Simulation summary

C_O in an amorphous-HfO2 stack between TiN(001) electrodes carrying 5.2×10¹⁴ additional O per cm², within the amorphous HfO2 layer, d = 8.1 Å from the electrode's outermost plane, interface 1, 4 Hf neighbours, 8.6×10¹³ cm^-2 by r²SCAN (remark: one site in one model; the defect moves or rebonds away from this site; includes another atom's leaving its site) => number of electrons donated to the metal gate by the defect, Bader partitioning 1.47, Q_Bader(C) 1.21 e, C–O bond length, the shortest bond of the C atom 1.31 angstrom